Compound	Symmetry	Functional	Result
titanium germanide (Ti2Ge)	I4/mmm	DFT (r2SCAN)	elastic modulus c11 166 GPa; elastic modulus c12 124 GPa; elastic modulus c13 76.8 GPa; elastic modulus c33 294 GPa; elastic modulus c44 79.5 GPa; elastic modulus c66 113 GPa
Pd2SbTe	P-6m2	DFT (r2SCAN)	bare intraband plasma frequency ħω_p 5.53 eV; lowest of the three principal unscreened plasma energies 5.33 eV; lowest plasmon excitation energy 16.77 eV; −ε1/ε2 at 633 nm 0.87; opaque-surface solar absorptance α_sol 29 %; luminous transmittance of a 10 nm thick film 31 %